Calculated properties

r2SCAN predicts that a (100) slab of SrAuBi2 (film thickness ~7 Å, plane indexed on the ordered lattice, Ba replacing the outermost Sr atoms) (remark: doubtful) has a DOS within ~0.2 eV of EF of 0.583 states/eV per atom.
PBEsol gives a (101) film of TiAg (about 14 Å thick, with Cu for the outermost Ag) a DOS within ~0.2 eV of EF of 0.748 states/eV per atom.
MVS predicts that a (001) film of Mg2Pd4Sn3 (about 9 Å thick ({0001} on the underlying hexagonal axes), with Si for the outermost Sn) has a DOS within ~0.2 eV of EF of 0.386 states/eV per atom.
rev-vdW-DF2 gives the Ta2NbW5(100) surface (I4/mmm, No. 139) (slab thickness = 11.3 Å) (remark: doubtful) a DOS within ~0.2 eV of EF of 0.658 states/eV per atom.